Calculated properties

| formula | space group | theory | result |
|---|---|---|---|
| Pt | P6$_3$/mmc, #194 | EAM (force field) | lowest optical-branch frequency at the BZ center (negative for an imaginary mode) 28.95 cm^-1 |
| Li$_2$SrSiS$_4$ | I-42m, #121 | TASK | average electron effective mass 0.46 mₑ |